Simulation summary

## carbon diselenide (CSe2) [#205], at a pressure of 1 GPa
r2SCAN+D3(BJ) results
ΔH relative to R-3c: -2.120 meV per atom